First-principles data

DFT-r2SCAN gives trigonal Fe2 S6 Sr1 (space group P-31m, trigonal) (remark: doubtful: a missing or small moment may come from starting with too little spin, or none) a ΔHf of -0.50 eV/atom. SCAN predicts that orthorhombic ordered K0.5Na0.5NbS3 (space group Pmm2, orthorhombic) (remark: doubtful: it relaxed to a cell whose proportions differ from the given one's by over 8%) has a ΔHf of -1.07 eV/atom. mBEEF predicts that monoclinic Cl2 Hg1 O2 Pb2 (space group C2/m, monoclinic) (remark: doubtful: it includes the strain energy of another functional's geometry) has a ΔHf of -1.10 eV/atom. DFT (LDA) gives orthorhombic Ga2 Pb1 Te4 (space group Cccm, orthorhombic) (remark: doubtful: it includes the strain energy of another functional's geometry) a ΔHf of -0.27 eV/atom. PET-OMAD-S (machine-learned potential) gives rhombohedral Cd6 S5 Se1 (space group R3m, rhombohedral) a ΔHf of -0.62 eV/atom. DFT-r2SCAN gives trigonal C6 Fe1 P6 Pb2 (space group P-3, trigonal) (remark: doubtful: it includes the strain energy of another functional's geometry) a ΔHf of 0.99 eV/atom. DFT-PBEsol predicts that Cu2MnTiS4 (space group Fmm2) has a ΔHf of -0.71 eV/atom. r²SCAN+D3(BJ)-ATM gives tetragonal Sc1 Sn4 Ta2 (space group I4/mmm, tetragonal) a ΔHf of 0.07 eV/atom. PET-OMat-S (machine-learned potential) gives triclinic As3 Ga5 N1 P1 (space group P1, triclinic) (P1 site ordering, fraction of unlike pairs = 45%) a ΔHf of -0.27 eV/atom. OFR2 gives tetragonal C2 Ge2 Si3 Ta1 (space group P-4m2, tetragonal) a ΔHf of 0.17 eV/atom. LAK gives trigonal Nb2 Sn3 Te10 (space group P-3m1, trigonal) (remark: doubtful: it includes the strain energy of another functional's geometry) a ΔHf of -0.11 eV/atom. LAK predicts that double perovskite Ba2FeMoO6 (remark: doubtful: it includes the strain energy of another functional's geometry) has a ΔHf of -2.66 eV/atom. optPBE-vdW predicts that monoclinic Mg1 Ni2 O3 (space group C2/c, monoclinic) (remark: not the ground state; doubtful: it includes the strain energy of another functional's geometry) has a ΔHf of -1.49 eV/atom. DFT-PBEsol gives orthorhombic Al2 Co2 Cu1 Ti1 (space group Amm2, orthorhombic) a ΔHf of -0.46 eV/atom. TPSS predicts that orthorhombic ordered Mg0.4Hg0.6S0.8Se0.2 (space group Imm2, orthorhombic) (remark: doubtful: it includes the strain energy of another functional's geometry) has a ΔHf of -0.64 eV/atom. DFT-r2SCAN gives Lu2NiAl4Si2 (space group I4/mmm) a ΔHf of -0.62 eV/atom. AM05 predicts that hexagonal Al1 Co1 Nb1 (space group P63/mmc, hexagonal) has a ΔHf of -0.33 eV/atom. Measurements on FeVO4 (P-1) find a formation enthalpy of -277.72 kcal/mol (298 K). DFT-PBEsol predicts that FeVO4 (space group C2/m) (remark: not the ground state; doubtful) has a ΔHf of -1.87 eV/atom. DFT-PBEsol gives rhombohedral Co7 Cu1 Nb3 Ti1 (space group R3m, rhombohedral) a ΔHf of -0.19 eV/atom. TM gives Mo3S5Te (space group P3m1) (remark: doubtful: it includes the strain energy of another functional's geometry) a ΔHf of -0.61 eV/atom. SG4 gives orthorhombic P1 Ru6 Zn5 (space group Immm, orthorhombic) (remark: doubtful: it includes the strain energy of another functional's geometry) a ΔHf of -0.05 eV/atom. When H1 Ni1 O2 (phase not stated) is measured, the formation enthalpy is -391.2 kJ/mol (298 K). DFT-HSE06 gives orthorhombic H1 Ni1 O2 (space group Pmn21, orthorhombic) (remark: doubtful: it includes the strain energy of another functional's geometry) a ΔHf of -0.91 eV/atom. PET-OMAD-S (machine-learned potential) predicts that Nb5Cu3 (space group P4/mmm) has a ΔHf of 0.07 eV/atom. MS2 gives rhombohedral Bi1 Fe1 O6 Sr1 Ti1 (space group R3, rhombohedral) (remark: not the ground state; doubtful: it includes the strain energy of another functional's geometry) a ΔHf of -2.31 eV/atom. MACE-MPA-0 (machine-learned potential) predicts that monoclinic Au5 In1 Pd6 (space group P2/m, monoclinic) has a ΔHf of -0.21 eV/atom. DFT-r2SCAN gives Zr5Ni3 (space group P4/mmm) a ΔHf of -0.27 eV/atom. DFT-HSE06 predicts that rhombohedral Cd1 Pb3 S5 Sn1 (space group R3m, rhombohedral) has a ΔHf of -0.51 eV/atom. vdW-DF-C09 predicts that tetragonal Ni4 Rh1 (space group I4/mmm, tetragonal) (remark: doubtful: it includes the strain energy of another functional's geometry) has a ΔHf of 0.05 eV/atom. DFT-r2SCAN gives orthorhombic Ca2 Cd3 La1 Pd1 Pt2 (space group Amm2, orthorhombic) a ΔHf of -0.81 eV/atom. DFT-PBEsol gives monoclinic Mo1 Se4 Ta2 (space group C2/m, monoclinic) a ΔHf of -0.63 eV/atom. DFT-r2SCAN predicts that In3Al2Ga2P2As5 (space group Cm) has a ΔHf of -0.47 eV/atom. DFT-r2SCAN predicts that tetragonal Ni2 Pt1 Sc3 (space group P4/mmm, tetragonal) has a ΔHf of -0.76 eV/atom.